Simulation summary

[HSE06 hybrid DFT] monoclinic ZrO2 (P21/c), Cl on O's site next to Ge on Zr's site, in its lowest form at each charge (remark: not checked against measurements): relaxation volume (charge +1, Fermi level at the valence band top) = 6.9 Å³, relaxation volume (charge +1, Fermi level at the conduction band bottom) = 6.3 Å³, slope of the formation energy with tensile biaxial strain in the (001) plane (charge +1, Fermi level at the valence band top) = 61 meV/%, slope of the formation energy with tensile strain under uniaxial stress along [100] (charge +1, Fermi level at the valence band top) = 11 meV/%
[r2SCAN meta-GGA] monoclinic HfO2, (Ba_Hf–Nb_Hf) defect complex, in its lowest form at each charge (remark: the pair may not be bound; not checked against measurements): relaxation volume (charge -3, Fermi level at the valence band top) = 22.5 Å³, relaxation volume (charge -3, Fermi level at the conduction band bottom) = 19.9 Å³